Calculated properties

Formula  Space group  Method  Remark  Energy of formation [eV per atom]
F1 I3 K4  Pm3̄m, no. 221  PBE+D3(BJ)  -  -1.99
Ag1 Ir2 Rh1  P3m1, no. 156  DFT-PBE  -  0.15
La1 Ni2 P2  I4/mmm, no. 139  PET-OMat-S (machine-learned potential)  -  -1.01
Ni3N  P6322  DFT (LDA)  doubtful: it includes the strain energy of another functional's geometry  -0.26